DFT results

* Ga5N2As3 (R3m): DFT-HSE06 theoretical bandgap energy 0.00 eV
* ScAuO2 (P63/mmc), -0.5% biaxial strain in the (0001) plane: AM05 theoretical bandgap energy 1.79 eV
* GePb5Te6 (C2/m, no. 12): DFT-HSE06 theoretical bandgap energy 1.11 eV
* Co2O6SbSc (R3, no. 146): DFT-HSE06 (remark: not the ground state) theoretical bandgap energy 3.75 eV
* zirconium niobium rhenium sulfide (ZrNb2ReS8) (P3m1, no. 156), (0001) in-plane biaxial strain of -1.6%: HSE06+D3(BJ) theoretical bandgap energy 0.00 eV
* AgCdGaSSe2 (P1, no. 1): r²SCAN+SOC theoretical bandgap energy 0.52 eV
* hafnium tantalum germanide (HfTaGe) (Fmmm, no. 69): DFT (LDA) theoretical bandgap energy 0.00 eV
* ordered CrSn0.5Ge1.5 (Amm2, no. 38): DFT-HSE06 theoretical bandgap energy 0.53 eV